Ca5Pt2 (C2/c) | DFT (r2SCAN) | bulk modulus B0: 38 GPa
PtY6Sb2 (No. 189) | r2SCAN+rVV10 (remark: metallic, and in good metals electrons carry most of the heat) | Pugh's ratio B/G: 1.83 | speed of longitudinal sound waves: 4.30 km s⁻¹ | shear-wave speed cs: 2.42 km s⁻¹ | average sound speed v_avg: 2.69 km s⁻¹ | ΘD: 267 K | minimum lattice thermal conductivity κ_min: 0.56 W m-1 K-1
VCaBaF7 (No. 14) | r2SCAN+U | Ca NQCC (absolute value): 2.49 MHz | max. NQR freq. (Ca): 0.527 MHz | principal component of the electric field gradient at the vanadium site: -9.39 ×10²¹ V/m² | EFG asymmetry parameter η at the V site: 0.35 | V NQCC (absolute value): 11.8 MHz | max. NQR freq. (V): 2.50 MHz
MnLiK2H6 (No. 164) | hybrid DFT (HSE06) | theoretical smallest direct gap: 2.87 eV
GaNi3La2 (No. 69) | DFT (r2SCAN) | shortest Ni–Ni bond length: 2.37 Å | NN Ni–Ga separation: 2.40 Å | NN La–Ni separation: 3.06 Å
GaPtTi2 (No. 123) | DFT (r2SCAN) | interband part of Im ε(ω) at a photon energy of 0.5 eV: 90 | interband part of Im ε(ω) at a photon energy of 0.75 eV: 74 | interband part of Im ε(ω) at a photon energy of 1 eV: 48 | interband part of Im ε(ω) at a photon energy of 1.25 eV: 29 | interband part of Im ε(ω) at a photon energy of 1.5 eV: 22 | interband part of Im ε(ω) at a photon energy of 2 eV: 19
Sc2MgPt2 (P4/mbm) | DFT (r2SCAN) | L* value: 77 | CIELAB a*: 5 | colour coordinate b*: 5 | chroma C*: 7
InPuO4 (Cmmm) | r2SCAN+U | principal component of the electric field gradient at the indium site: 7.90 ×10²¹ V/m² | EFG asymmetry parameter η at the In site: 0.29 | In NQCC (absolute value): 147 MHz | max. NQR freq. (In): 24.4 MHz
FeCoSb4O12 (No. 65) | r2SCAN+U | shear modulus: 98.5 GPa | elastic modulus (E): 253 GPa | ν: 0.29 | density ρ: 6.43 g/cm³ | B: 195 GPa | universal anisotropy index A^U: 1.2
CuTiS3 (Pnma) | DFT (r2SCAN) | ⟨q_Bader⟩(Cu): 0.60 e | ⟨q_Bader⟩(Ti): 1.82 e | ⟨q_Bader⟩(S): -0.81 e
Ga4CoY2Ge2 (No. 139) | DFT (r2SCAN) | bulk modulus B0: 92 GPa
cubic Ni4N | r2SCAN+SOC | mL(N) with spins along the c direction: 0.003 μ_B | N orbital moment for magnetization along the a axis: 0.002 μ_B
PdHfF6 (P-31c) | DFT (r2SCAN) | shear modulus: 21.5 GPa | elastic modulus (E): 53.1 GPa | ν: 0.23 | density ρ: 5.74 g/cm³ | B: 31.1 GPa | universal anisotropy index A^U: 1.9
Rh2CaP2 (No. 154) | DFT (r2SCAN) | principal component of the electric field gradient at the calcium site: -1.70 ×10²¹ V/m² | EFG asymmetry parameter η at the Ca site: 0.42 | Ca NQCC (absolute value): 1.68 MHz | max. NQR freq. (Ca): 0.354 MHz | principal component of the electric field gradient at the phosphorus site: -3.03 ×10²¹ V/m² | EFG asymmetry parameter η at the P site: 0.46
InAu5Si (No. 123) | DFT (r2SCAN) | interband part of Im ε(ω) at a photon energy of 0.5 eV: 70 | interband part of Im ε(ω) at a photon energy of 0.75 eV: 29 | interband part of Im ε(ω) at a photon energy of 1 eV: 19 | interband part of Im ε(ω) at a photon energy of 1.25 eV: 17 | interband part of Im ε(ω) at a photon energy of 1.5 eV: 19 | interband part of Im ε(ω) at a photon energy of 2 eV: 13
K2Cu2MnBr6 (C2/m) | r2SCAN+U+rVV10 | energy separation to the next valence band of the same spin: 0.05 eV
GaY4SiN (No. 63) | DFT (r2SCAN) | Y 4d PDOS at EF (states/eV/Y atom): 0.16 | Ga 4s PDOS at EF (states/eV/Ga atom): 0.005 | Ga 4p PDOS at EF (states/eV/Ga atom): 0.12 | Si 3p PDOS at EF (states/eV/Si atom): 0.037 | N 2p PDOS at EF (states/eV/N atom): 0.012
Pt2LaCa (No. 38) | DFT (r2SCAN) | Ca 3d PDOS at EF (states/eV/Ca atom): 0.28 | La 5d PDOS at EF (states/eV/La atom): 0.72 | La 4f PDOS at EF (states/eV/La atom): 0.069 | Pt 5d PDOS at EF (states/eV/Pt atom): 0.11
C6H14N8O2 (No. 15) | r2SCAN+rVV10 | 2p-projected electron count per C site in the occupied bands: 2.9 | occupied C 2p band center relative to the valence band maximum: -3.66 eV | 1s-projected electron count per H site in the occupied bands: 0.6 | occupied H 1s band center relative to the valence band maximum: -4.47 eV | 2p-projected electron count per O site in the occupied bands: 5.1 | occupied O 2p band center relative to the valence band maximum: -2.61 eV
Co3TaB2 (No. 74) | DFT (r2SCAN) | 5d-projected electron count per Ta site in the occupied bands: 3.9 | occupied Ta 5d band center relative to the Fermi level: -3.14 eV | 3d-projected electron count per Co site in the occupied bands: 7.8 | occupied Co 3d band center relative to the Fermi level: -2.42 eV | 2p-projected electron count per B site in the occupied bands: 2.7 | occupied B 2p band center relative to the Fermi level: -4.78 eV
Cu3Au-type InLa3 | DFT (r2SCAN) | ħω_p: 3.48 eV | rms band velocity at the Fermi level: 3.64 ×10⁵ m/s | ρ0λ product: 15.9 ×10⁻¹⁶ Ω m² | current spin polarisation P: 7 %
Co2CrV (No. 123) | DFT (r2SCAN) | L* value: 81 | CIELAB a*: -1 | colour coordinate b*: -1 | chroma C*: 1
Al3Ga2NiHf3 (No. 189) | DFT (r2SCAN) | formation energy from the elements: -0.60 eV atom⁻¹
PbOHCl (No. 62) | DFT (r2SCAN) | energy separation between the two highest valence bands: 0.04 eV